Computed values

crystal & symmetry & functional & volume [Å³ per atom] \\
\hline
MoSTe & R3m & SevenNet-l3i5+D3(BJ) (machine-learned potential) & 20.3 \\